Simulation summary

According to HSE06-D3(BJ)//r2SCAN+rVV10, the reaction O-H* + O-GaMe2* → (O)2GaMe* + CH4 (later ligand exchange; following O-H* + GaMe3 → O-GaMe2* + CH4; the grafted Ga is bonded to one O and one OH of the surface) on hydroxylated wurtzite ZnO(0001) surface with a bridging OH density of 5.6 nm⁻² (1.08 nm² cell) (remark: not checked against measurements; may be largely strain; the polar slab has an unscreened field) has an energy of reaction to the separated products of 0.50 eV, a reaction energy to the adsorbed products, before desorption of 0.18 eV and an energy required to desorb the gaseous product of 0.33 eV.

According to optB88-vdW//r2SCAN+rVV10, the reaction O-H* + Al(iBu)3 → O-Al(iBu)2* + isobutane (Al(iBu)3 = triisobutylaluminium) on methylated amorphous SiO2 with 2.8 Si-CH3/nm² and 1.4 OH/nm² (model of SiOCH) (1.45 nm² cell) (remark: not checked against measurements; one patch of a glass that a learned potential made; the slab may have a lower form) has a ΔE_rxn (separated reactants → adsorbed products) of -3.05 eV, a reaction energy from the separated reactants to the separated products of -2.54 eV and an energy of desorption of the volatile product of 0.51 eV.

According to RPBE//rev-vdW-DF2, the reaction CH2OH* → CH2* + OH* on Si-terminated TaSi2(10-12) (remark: not checked against measurements; the surface itself rearranges) has a reaction energy relative to isolated adsorbed species, without coadsorbate interactions of -1.09 eV.

At the r2SCAN+rVV10 level, the reaction O-H* + (O)2Zr(NMe2)2* → (O)3Zr(NMe2)* + HNMe2 (later ligand exchange; following O-H* + Zr(NMe2)4 → O-Zr(NMe2)3* + HNMe2 and then O-H* + O-Zr(NMe2)3* → (O)2Zr(NMe2)2* + HNMe2; the grafted Zr is bonded to four O of the surface) on hydroxylated m-ZrO2(-111) with 4.5 bridging OH groups per nm² (1.33 nm² cell) (remark: not checked against measurements; the initial surface has a lower form) shows an E_rxn to the isolated products, best site sampled of 0.75 eV.

According to r2SCAN+rVV10//rev-vdW-DF2, the reaction Ru(Cp)* → Ru* + (Cp)* on Al-terminated RuAl(100) (remark: this method puts whole depositions too far uphill) has a reaction energy relative to isolated adsorbed species, without coadsorbate interactions of 1.77 eV.

At the rev-vdW-DF2 level, the reaction Ta((CH3)3CN)(N(CH3)2)2N* → Ta((CH3)3CN)(N(CH3)2)N* + N(CH3)2* on N-terminated ε-TaN(10-11) (remark: this method puts whole depositions too far uphill) shows a reaction energy relative to isolated adsorbed species, without coadsorbate interactions of -0.95 eV.

According to rev-vdW-DF2 on r2SCAN+rVV10 geometries, the reaction Si-O + H2 → Si-H + H-O of one molecule with one Si-O bond in amorphous Si2N2O (at one 1.64 Å bond picked for a low transition state, with the attacked Si bonded to 1 O and 3 N, and the leaving O to 2 Si at an angle of 115° to the bond) (remark: the same calculation in r2SCAN+rVV10 missed its lab check on reaction energies; a learned potential made the glass; the attacked bond doesn't fully break) has a ΔE_rxn (vs. free molecule + empty glass, negative = favourable) of 1.04 eV.

At the optB88-vdW//rev-vdW-DF2 level, the reaction MoO(NH3)Cl3* → MoO(NH3)Cl2* + Cl* on Mo/N-terminated β-Mo2N(001) (remark: this method puts whole depositions too far uphill) shows a reaction energy relative to isolated adsorbed species, without coadsorbate interactions of 0.07 eV.

According to optB88-vdW//rev-vdW-DF2, the CH2NC(CH3)NC* + O* → CHNC(CH3)NC* + OH* step on the (0001) surface of Ru (remark: not checked against measurements) has a reaction energy relative to isolated adsorbed species, without coadsorbate interactions of 0.44 eV.

According to optB88-vdW//rev-vdW-DF2, the reaction Co(EtCp)2* → Co(EtCp)* + (EtCp)* on Al/Co-terminated CoAl(110) (remark: this method puts whole depositions too far uphill) has a reaction energy relative to isolated adsorbed species, without coadsorbate interactions of -1.38 eV.

At the rev-vdW-DF2//r2SCAN+rVV10 level, the reaction N-H* + Ru(dmpd)2 → N-Ru(dmpd)* + Hdmpd (Ru(dmpd)2 = bis(2,4-dimethylpentadienyl)ruthenium) at a full inhibitor layer of acetylacetone (enol) (bound by Hacac + NH2* → C5H7O2* + NH3; 3.4 per nm²), less one molecule per cell, on a-Si3N4 with 4.3 NH2/nm² and 4.3 NH/nm² (1.16 nm² cell) (remark: not checked against measurements; its edge-sharing tetrahedra may be unusually reactive; one patch of a glass that a learned potential made; the slab has a lower form) shows a ΔE_rxn (separated reactants → adsorbed products) of 2.05 eV and a reaction energy from the separated reactants to the separated products of 2.01 eV.

According to HSE06-D3(BJ)//r2SCAN+rVV10, the reaction O-H* + Si2Cl6 → O-Si(SiCl3)Cl2* + HCl (first ligand exchange; SiCl3 = trichlorosilyl) on hydroxylated α-Al2O3(0001), with 15.3 bridging OH per nm² (1.37 nm² cell) (remark: not checked against measurements) has a reaction energy at the most stable site found, from separated reactants to separated products of -1.25 eV.

At the RPBE//rev-vdW-DF2 level, the reaction SiN(CH3)2* + H* → HN(CH3)2* + Si* on Mo/Si-terminated tetragonal MoSi2(110) (remark: not checked against measurements) shows a reaction energy relative to isolated adsorbed species, without coadsorbate interactions of -0.48 eV.

According to optB88-vdW//r2SCAN+rVV10, the reaction HfI4 → HfI3* + I* at a full inhibitor layer of bis(dimethylamino)dimethylsilane (bound by SiMe2(NMe2)2 → SiC4H12N* + C2H6N*; 1.3 per nm²) on clean tungsten (110) surface (1.48 nm² cell) (remark: not checked against measurements; the inhibitors move aside, over an unknown barrier) has a ΔE_rxn (separated reactants → adsorbed products) of -0.71 eV.

According to optB88-vdW//rev-vdW-DF2, the reaction SiH* → H* + Si* on Si-terminated tetragonal WSi2(112) (remark: not checked against measurements) has a reaction energy relative to isolated adsorbed species, without coadsorbate interactions of -0.35 eV.

At the rev-vdW-DF2 level, the reaction NH3* → NH2* + H* on Mo(110) precovered with 7.1 F per nm² (1.12 nm² cell) (remark: not checked against measurements) shows a reaction energy relative to isolated adsorbed species, without coadsorbate interactions of -0.36 eV.

According to rev-vdW-DF2//r2SCAN+rVV10, the etch step *TiF2 + HF(g) → *TiF2-F + H (on 1 O) (HF splitting its H-F bond; once the site has reacted with 2 HF) on bare (001) face of tetragonal-phase SrTiO3, terminated by a TiO2 plane (1.21 nm² cell) (remark: not checked against measurements; other bonds change too; the product isn't quite the equation's; the reference surface relaxed to a lower form) has a reaction energy relative to the separated reactants of -1.69 eV.

According to rev-vdW-DF2//r2SCAN+rVV10, the reaction BH3(g) → BH2* + H* (dissociative adsorption; BH2 goes to the Ge atom and H to the Si atom) at the two atoms of one dimer (bare Ge and bare Si) on 2×1-reconstructed clean Ge(001) (2.56 nm² cell) (remark: not checked against measurements; other bonds change too) has a reaction energy from separated reactants to product of -1.67 eV.

At the rev-vdW-DF2//r2SCAN+rVV10 level, the reaction BuPO3H2 → O2P(OH)Bu* + H* (by O-H scission; BuPO3H2 = butylphosphonic acid) on bare C54-TiSi2(001) (1.57 nm² cell) (remark: not checked against measurements; other bonds change too; the slab has a lower form) shows a ΔE_rxn (separated reactants → adsorbed products) of -2.33 eV.

At the r2SCAN+rVV10//rev-vdW-DF2 level, CH3CH* → CH3* + CH* on Al/Rh-terminated RhAl(110) (remark: not checked against measurements) shows a reaction energy relative to isolated adsorbed species, without coadsorbate interactions of 0.28 eV.

According to r2SCAN+rVV10//rev-vdW-DF2, the reaction Zn(C2H5)* + H* → Zn* + C2H6* on Ir(111) (remark: this method puts whole depositions too far uphill) has a reaction energy relative to isolated adsorbed species, without coadsorbate interactions of 0.03 eV.

According to optB88-vdW//rev-vdW-DF2, the NH3* + Cl* → NH2* + HCl* step on the (111) surface of Cu (remark: not checked against measurements) has a reaction energy relative to isolated adsorbed species, without coadsorbate interactions of 1.65 eV.

At the optB88-vdW//r2SCAN+rVV10 level, the reaction C4H9S* → C4H8 + SH* at a full inhibitor layer of butanethiol (bound by BuSH → C4H9S* + ½ H2; 6.1 per nm²) on bare Co(0001) (1.47 nm² cell) (remark: r2SCAN+rVV10 missed its lab check on layers' densities and losses) shows a ΔE_r (products adsorbed on the surface) of 0.89 eV, a ΔE_rxn (separated products) of 1.51 eV and an energy of desorption of the volatile product of 0.62 eV.

According to rev-vdW-DF2, the reaction Ni(CH3CH(CH2)CH3)Cl* → Ni(CH3C(CH2)CH3)Cl* + H* on Al/Ni-terminated NiAl(110) (remark: this method puts whole depositions too far uphill) has a reaction energy relative to isolated adsorbed species, without coadsorbate interactions of -0.34 eV.